Simulation summary

PBEsol run on Zn₃Mg₂O₅ in Imm2, Fe substitutional on Zn (site 2 of 2), substitution level 1/9 finished: cell length a = 3.232 angstrom, b = 16.09 angstrom, lattice parameter c = 4.576 angstrom, mean dopant-site bond length (CN = 4) = 1.957 angstrom, volumetric strain based on volume per atom = 0.336 %
PBE run on Ga5As4Sb in Cm finished: shortest interatomic distance = 2.493 angstrom
PBE+D3 run on SrBa₃O₂I₄ in Cm (remark: doubtful: it includes the strain energy of another functional's geometry) finished: enthalpy of mixing ΔH_mix from the Ibam end members Sr₂OI₂ and Ba₂OI₂ = 2.408 meV/atom
PBE run on Nb₃Ta in Fm3̄m, neutral Ta-site vacancy, 32 atoms per supercell finished: near-Fermi-level density of states (DOS, window half-width ≈ 0.4 eV) = 1.256 states/eV per atom
PBEsol run on (100) PdCo surface in Pmmn, 4.0 Å thick film finished: magnetization M = 1.19 Bohr magnetons per atom
WC run on (110) NiBe surface in Pm3̄m, 11.0 Å thick film finished: near-Fermi-level density of states (DOS, window half-width ≈ 0.2 eV) = 0.406 states/eV per atom
PBE run on NiPd in R3̄m, Cd substitutional on Pd, Cd doping level: 5.56% finished: cell length a = 2.697 angstrom, lattice parameter c = 25.64 angstrom, mean dopant-site bond length (CN = 12) = 2.747 angstrom, volumetric strain based on volume per atom = 0.822 %
PBEsol run on SnCdCu₂Te₂S₂ in Fmm2 finished: incompressibility = 60 GPa